Calculated properties

the fourth transition state for breaking the Hf-O bond of Hf(OH)3-OHf(OH)3 by H3PO4 in water, with Hf(OH)3-OHf(OH)3 as a cluster model of HfO2 (no further explicit waters, etchant at 1 mol/L, a path on which the metal first binds the new group; at this point: Hf-O forms) was studied in B3LYP-D4/C-PCM, where its Hf-O bond distance (bond to the leaving group) equals 2.092 Å, its imaginary frequency magnitude equals 75 1/cm, its incipient Hf–O bond length equals 3.030 Å and its bond angle between the attacking and departing groups equals 94 deg.